DFT results

Calculations on a Zn atom (bonded to 4 O at 1.92 to 2.05 Å) in amorphous indium gallium zinc oxide with an atomic ratio of In:Ga:Zn = 1:1:2 (pristine, quenched model 1) with LAK on r²SCAN geometries (remark: such values missed their lab check; a learned potential made the glass) yield a C_Q(⁶⁷Zn) of 32.0 MHz.